Simulation summary

formula; symmetry; case; functional; remark; result
Cd₄SSe₂Te; P4/mmm, tetragonal; -; BEEF-vdW; -; volume per atom 25.1 Å³ per atom
SiH₃I; Pmn2₁, orthorhombic; on the lattice of SiH3Br; HSE06+D3; -; lowest q = 0 optical phonon frequency ν_opt (minus sign if imaginary) 29.59 cm-1
Cd₂HgMnS₄; R3m, rhombohedral; -; DFT-PBEsol; not the ground state; volume per atom 23.9 Å³ per atom
ScIn₂N₃; P3m1, trigonal; +1% biaxial strain in the (0001) plane; DFT-r2SCAN; -; volume per atom 15.5 Å³ per atom